{"formula": "Ti3Pt", "sg": "Pm-3n", "case": "at 1.5 GPa", "xc": "SevenNet-0 (machine-learned potential)", "remark": "without LO-TO splitting", "highest phonon wavenumber at q = 0 (without LO–TO splitting) [cm-1]": 217}
{"formula": "Ca3Ag2Si", "sg": "P4/mmm", "xc": "LDA", "E_form [eV atom⁻¹]": -0.4}
{"formula": "CdCN2", "sg": "I-42d", "case": "-1.5% biaxial strain in the (100) plane", "xc": "GGA-PBEsol", "lowest Γ-point phonon frequency excluding acoustic modes (imaginary reported as negative) [cm-1]": 27.95}
{"formula": "NbW3", "sg": "Fm-3m", "xc": "mBEEF", "atomic volume [Å³/atom]": 16}
{"formula": "AsSe5F", "sg": "P1", "xc": "BEEF-vdW", "remark": "doubtful: it relaxed to a cell whose proportions differ from the given one's by over 8%", "theoretical electronic band gap [eV]": 1.1}
{"formula": "Nb2Co", "sg": "I4/mcm", "xc": "GGA-PBEsol", "room-temperature resistivity [uOhm cm]": 41}
{"formula": "ordered SnSe0.6Te0.4", "sg": "Immm", "xc": "r²SCAN", "atomic volume [Å³/atom]": 29}
{"formula": "Ir6Cd3Al2Ga", "sg": "Cmmm", "xc": "MS-B86bl", "remark": "doubtful: it includes the strain energy of another functional's geometry", "E_form [eV atom⁻¹]": -0.3}
{"formula": "CuAu-ordered Al0.5Ga0.5N", "sg": "P-4m2", "xc": "GGA-PBEsol", "lowest Γ-point phonon frequency excluding acoustic modes (imaginary reported as negative) [cm-1]": 251.5, "lattice thermal conductivity at 300 K, averaged over x, y and z [W/(m K)]": 131.3, "lattice thermal conductivity κ⊥ (normal to c) at 300 K [W/(m K)]": 144.5, "directionally averaged lattice thermal conductivity at 300 K without isotope scattering [W/(m K)]": 140.0}
{"formula": "Ca2Au", "sg": "Cmce", "case": "+0.5% uniaxial strain along [100]", "xc": "HSE", "DOS near EF (about ±0.2 eV) [states/eV per atom]": 0.610}
{"formula": "HfZrPb", "sg": "P4/nmm", "xc": "r²SCAN", "ρ [g/cm³]": 11.25, "avg. NN distance rNN [angstrom]": 2.985, "a [angstrom]": 4.192, "length of lattice vector c [angstrom]": 8.010, "mean bond length between the Pb site and its 9 nearest neighbours [angstrom]": 3.036}
{"formula": "MoN", "sg": "R3m", "xc": "GGA-PBEsol", "phonon-limited in-plane resistivity ρab at 300 K [uOhm cm]": 13.41, "phonon contribution to the c-axis resistivity at 300 K [uOhm cm]": 108.7, "λ": 0.787, "electronic MFP λe (T = 300 K) [nm]": 3.951}
{"formula": "BaVNiP2", "sg": "I-4m2", "xc": "PBEsol+SOC", "DOS near EF (about ±0.2 eV) [states/eV per atom]": 0.450, "largest atomic spin magnetic moment [μB]": 0.930, "maximum magnitude of the site-projected orbital moment [μB]": 0.005}
{"formula": "Hf4RhIn", "sg": "P4/mmm", "xc": "GGA-PBEsol", "lowest Γ-point phonon frequency excluding acoustic modes (imaginary reported as negative) [cm-1]": 57.03}
{"formula": "NbV2CN2", "sg": "Amm2", "xc": "GGA-PBEsol", "lowest Γ-point phonon frequency excluding acoustic modes (imaginary reported as negative) [cm-1]": 188.9, "λ": 0.338, "electronic MFP λe (T = 300 K) [nm]": 4.340}
{"formula": "CrB-type MoB", "case": "+1% biaxial strain in the (010) plane", "xc": "optB88-vdW", "remark": "without LO-TO splitting", "highest phonon wavenumber at q = 0 (without LO–TO splitting) [cm-1]": 618}